{"compound": "cobalt monoaluminide", "space_group": "R-3m", "system": "+1.5% uniaxial strain along [11-20], other dimensions held", "method": "DFT-LDA", "magnetic moment per atom [Bohr magnetons per atom]": 0.27}
{"compound": "Sn2SSe", "space_group": "Pmm2", "method": "DFT (PBEsol)", "remark": "without LO-TO splitting", "highest Γ-point phonon frequency [1/cm]": 107}